amorphous InGaZnO4, O atom (bonded to 1 Ga and 2 Zn; 2.50 Å from the defect) at an O vacancy holding two H (charge 0; as two H on metals; the missing O was bonded to 3 In and 1 Zn; nearest metals In at 1.8 Å, Zn at 2.0 Å, In at 2.2 Å, In at 2.6 Å and Ga at 3.5 Å) / HSE06 on r²SCAN geometries (remark: such values missed their lab check; a learned potential made the glass; includes a lasting rearrangement of the glass) / ¹⁷O C_Q: 4.42 MHz